Task: estimate the r2SCAN meta-GGA result for orthorhombic AcLaBa2O4Cl2 (Amm2, #38).
Answer: mean atomic volume 23.6 A^3/atom

Q: What does rev-vdW-DF2 give for monoclinic PtMnSeS3 (Cm, #8)?
A: The mean atomic volume is 18.4 A^3/atom.